DFT results

PBEsol run on PbMg3SeTe3 in Pmm2 finished: harmonic average of the effective mass of holes over crystal directions = 0.702 m₀
r2SCAN run on Na3In2GaO6 in C2/m finished: Na-site bond length averaged over the 2 nearest neighbours = 2.461 angstrom
LDA run on Ti4AsSbBi2 in P2/m finished: atomic volume = 20.3 Å³/atom
r2SCAN run on TiCo4Ge3 in I4/mmm (remark: doubtful) finished: bulk modulus B0 = 184 GPa